First-principles data

- zincblende SiSn, Sb at the Sn position, 1 in 16: r2SCAN unit-cell edge length a 6.029 Å, average distance from the dopant site to its 4 nearest neighbors 2.645 Å, volumetric strain based on volume per atom 0.669 %
- NbW3Se7Te (P3m1): r2SCAN+D3(BJ) unit-cell edge length a 3.365 Å, cell parameter along the c axis 26.18 Å
- cubic Rb₃OI (Pm3̄m), Se at the I position, 1 in 8: r2SCAN unit-cell edge length a 5.547 Å, average distance from the dopant site to its 12 nearest neighbors 3.740 Å, volumetric strain based on volume per atom -1.550 %
- CuNi2GeO6 (R3): r2SCAN unit-cell edge length a 4.895 Å, cell parameter along the c axis 13.54 Å, mass density 6.197 g/cc, ⟨dNN⟩ 1.899 Å, average distance between Ni and its 6 nearest neighbours 1.973 Å
- Te2O3F2 (P-1), P substituting for O (site 3 of 3), 1 in 12: HSE06+D3 unit-cell edge length a 5.456 Å, cell parameter along the b axis 6.347 Å, cell parameter along the c axis 7.083 Å, average distance from the dopant site to its 2 nearest neighbors 2.503 Å, volumetric strain based on volume per atom 7.606 %
- BeP2 (C2/c), Co substituting for P (site 1 of 5), 1 in 48: r2SCAN unit-cell edge length a 10.04 Å, cell parameter along the b axis 10.02 Å, cell parameter along the c axis 7.916 Å, average distance from the dopant site to its 4 nearest neighbors 2.166 Å, volumetric strain based on volume per atom -0.332 %
- monoclinic Nb₂Mo₂CN₃ (P2/m): r2SCAN unit-cell edge length a 5.104 Å, cell parameter along the b axis 2.945 Å, cell parameter along the c axis 5.518 Å, mass density 8.643 g/cc, ⟨dNN⟩ 2.178 Å, angle β between the conventional lattice vectors a and c 90.44 °
- orthorhombic MnFe₅PtPd (Amm2), Ni at the Pt position, 1 in 4: PBEsol unit-cell edge length a 3.038 Å, cell parameter along the b axis 8.140 Å, cell parameter along the c axis 8.055 Å, average distance from the dopant site to its 14 nearest neighbors 2.662 Å, volumetric strain based on volume per atom -1.412 %
- rhombohedral CsInBr₃ (R3̄): PBEsol unit-cell edge length a 8.115 Å, cell parameter along the c axis 19.29 Å, mass density 4.415 g/cc, ⟨dNN⟩ 2.937 Å, shortest interatomic distance 2.701 Å
- monoclinic Mo₄SeTe₇ (Cm): r2SCAN+rVV10 unit-cell edge length a 28.84 Å, cell parameter along the b axis 3.511 Å, cell parameter along the c axis 6.080 Å
- tetragonal YNb₂Pd₉ (P4/mmm): r2SCAN unit-cell edge length a 3.983 Å, cell parameter along the c axis 12.03 Å
- triclinic Hf₆Ir₅Rh (P1̄): r2SCAN unit-cell edge length a 4.366 Å, cell parameter along the b axis 6.482 Å, cell parameter along the c axis 8.027 Å
- SrCuPtGe2 (I-4m2): r2SCAN unit-cell edge length a 4.323 Å, cell parameter along the c axis 10.32 Å, mass density 8.466 g/cc, ⟨dNN⟩ 2.665 Å, shortest interatomic distance 2.498 Å
- hexagonal Ta₂WMoS₈ (P6̄m2), Sb at the W position, 1 in 4: r2SCAN+D3(BJ) unit-cell edge length a 3.288 Å, cell parameter along the c axis 24.45 Å, average distance from the dopant site to its 6 nearest neighbors 2.545 Å, volumetric strain based on volume per atom 2.115 %
- cubic strontium hexaboride (Pm3̄m), Ba at the Sr position, 1 in 8: r2SCAN unit-cell edge length a 4.201 Å, average distance from the dopant site to its 24 nearest neighbors 3.101 Å, volumetric strain based on volume per atom 0.736 %
- bcc sodium: r2SCAN unit-cell edge length a 4.225 Å, mass density 1.012 g/cc, ⟨dNN⟩ 3.659 Å, shortest interatomic distance 3.659 Å; vs lab value: a = 4.28 Å (bcc, 298 K), density 0.97 g/cm³ (β, bcc, 293 K)